Simulation summary

A (001) slab of MnO5Se2 (#15) (10.2 Å thick film) was studied in PBEsol, where its γ_surf equals 0.20 J/m^2.
Within HSE06, a S_{Sb} center (site 5 of 5) in ordered In0.125Ga0.875As0.375Sb0.625 (#6) (1 in every 10 substituted) is found to have a computed energy of the lowest unoccupied state relative to the highest occupied state of 0.000 eV.
A (110) slab of calcium gallium nitride Ca4Ga2N (#141) (8.4 Å thick film) was studied in HISS, where its computed VBM–CBM gap equals 0.00 eV.
A Pt_{Ni} center in IrNi2 intermetallic (#139) (1 in every 18 substituted) was studied in HISS, where its density of states N(E) averaged over approximately EF ± 0.4 eV equals 0.780 states/eV per atom.
Within HSE06, Cu2AlInS4 (C2) is found to have an atomic volume of 20.1 Å^3/atom.
A (110) slab of rubidium silver telluride RbAg3Te2 (#12) (8.7 Å thick film) was studied in r2SCAN, where its computed smallest valence-to-conduction band gap at the same k-point equals 1.236 eV.
A Cd_{Ga} center (site 3 of 3) in scandium copper gallium oxide ScCu4Ga3O8 (#10) (1 in every 6 substituted) was studied in r2SCAN+D3(BJ)-ATM, where its total spin moment per cell equals 1 μ_B and its maximum site-projected spin moment equals 0.123 μ_B.
Within LDA, B2InO6Tl (#148) is found to have a conduction-band effective mass of 0.44 m0.